DFT results

- Ge4SSeTe2 (space group No. 6), two-dimensional crystal, 1-layer-thick film: rev-vdW-DF2 (remark: doubtful) cleavage energy 0.45 J/m²
- La2B3C (space group No. 38): SevenNet-0 (machine-learned potential) highest zone-centre vibration of the computed cell 1403 cm⁻¹